According to r²SCAN+rVV10 shifted to the HSE06 gap, TbNdH₂I₄ in P6̄m2 (remark: 4f levels left out) has a threshold energy for direct absorption of 1 per micrometer of 3.81 eV, a calculated absorption onset energy minus bandgap of 0.25 eV, a threshold energy for direct absorption of 10 per micrometer of 4.12 eV, a direct absorption coefficient at 589 nm of 0.00 per μm and an ideal solar conversion efficiency of a 0.5 micron thick PV cell without phonon-assisted absorption of 0.2 %.